Calculated properties

BaBr₂HgO₂Pb (space group No. 8) / PBEsol / low-frequency dielectric constant 15.8